| Compound | Space group | System | Functional | Remark | Result |
|---|---|---|---|---|---|
| monoclinic MgZnO2 | Pm | under biaxial strain of +2% in the (010) plane, other dimensions fixed | DFT-PBEsol | - | hole mass (harmonic mean over directions) 0.845 m_e; energy relative to the unstrained cell 7.724 meV/atom; mean in-plane stress, positive in tension 5.341 GPa |
| tetragonal Hf2SnSiO8 | I-4m2 | uniaxial strain ∥ [110]: +1.2% | DFT-PBE | doubtful | hole mass (harmonic mean over directions) 3.700 m_e |
| trigonal Ga4TeSeS2 | P3m1 | - | r2SCAN+D3(BJ) | - | hole mass (harmonic mean over directions) 0.271 m_e |
| monoclinic GeSiO4 | C2 | uniaxial strain ∥ [001]: -0.5% | PBE+D3(BJ) | doubtful | hole mass (harmonic mean over directions) 8.491 m_e |